Simulation summary

At the r2SCAN level, Sm2InGe2 [P4/mbm] shows a formation enthalpy of -0.8 eV/atom.
At the r2SCAN level, Y5Pd2In4 [Pbam] shows a formation enthalpy of -0.8 eV/atom.
At the r2SCAN level, fluorite-type PtGa₂ [Fm3̄m] shows a formation enthalpy of -0.6 eV/atom.
According to r2SCAN, tetragonal TcCoSi₄ [I4/mcm] has a formation enthalpy of -0.1 eV/atom.
At the r2SCAN level, orthorhombic Cu₂CdSiTe₂Se₂ [Fmm2] shows a formation enthalpy of -0.3 eV/atom.
According to r²SCAN+rVV10, tetragonal PtInGe [P4/nmm] has a formation enthalpy of -0.4 eV/atom.
According to r2SCAN, Ti3AlN [Pm-3m] has a formation enthalpy of -1.0 eV/atom.
According to r²SCAN+rVV10, Cu2GaBS4 [I-4] has a formation enthalpy of -0.6 eV/atom.
At the r²SCAN+rVV10 level, monoclinic Sc₂GeTe₄ [C2/m] shows a formation enthalpy of -1.0 eV/atom.
At the r²SCAN+rVV10 level, tetragonal calcium telluride [I4̄m2] shows a formation enthalpy of -1.6 eV/atom. Experimentally, CaTe (NaCl type, Fm-3m) has a formation enthalpy of -65 kcal/mol (298 K).
At the HSE06 level, tetragonal MgBeSi₂P₄ [I4̄] shows a formation enthalpy of -0.4 eV/atom.
According to r²SCAN+rVV10, MgRhBi [Cmcm] has a formation enthalpy of -0.3 eV/atom.
At the r²SCAN+U level, alpha′-NaV₂O₅ shows a formation enthalpy of -2.4 eV/atom.
According to r2SCAN, tetragonal MnNi₃Ga [I4/m] has a formation enthalpy of -0.3 eV/atom.
According to r²SCAN+rVV10, hexagonal Ba₃Ag₂Au₃ [P6̄2m] has a formation enthalpy of -0.6 eV/atom.
According to HSE06, monoclinic CeTeO₅ [C2/c] has a formation enthalpy of -2.0 eV/atom.